crystal	system	method	remark	result
a-HfO₂ with OH coverage of 6.7 nm⁻²	surface Hf atom (bonded to 6 O, and to S of the adsorbate; 3.3 Å below the adsorbate-free surface's top heavy atom) beside intact adsorbed EtSH, coverage 0.84 per nm²	r2SCAN ΔSCF on r2SCAN+rVV10 geometries	its lab check passed, but had no case like this; one small patch, and a learned potential made the glass; less sure for a transition metal in a compound	core-level Hf 4f7/2 binding-energy shift (relative to the substrate's own line) 0.21 eV; initial-state part of the Hf 4f7/2 shift (relative to the substrate's own line) 0.18 eV; final-state (screening) part of the Hf 4f7/2 shift (relative to the substrate's own line) 0.03 eV
OH-terminated α-cristobalite SiO₂(101) bearing 4.9 single Si–OH groups per square nanometer	Hf atom (in C6H16HfN2; bonded to 2 N, and to 2 O of the surface) of the adsorbed product of the step O-H* + O-Hf(NEtMe)3* → (O)2Hf(NEtMe)2* + HNEtMe (earlier: Hf(NEtMe)4 binds at O-H and loses NEtMe as HNEtMe), coverage 0.61 per nm²	HSE06 ΔSCF on r2SCAN+rVV10 geometries	not checked against measurements; the product may have lower forms; less sure for a transition metal in a compound	core-level Hf 4f7/2 binding-energy shift (relative to Hf bonded to 4 N in gaseous Hf(NEtMe)4) 1.66 eV